B3 MgSe, +2.25% shear strain between [001] and [110] by WC => me* 0.18 m_0
Y2Ge2O7 [C2/c] by mBJ => me* 0.60 m_0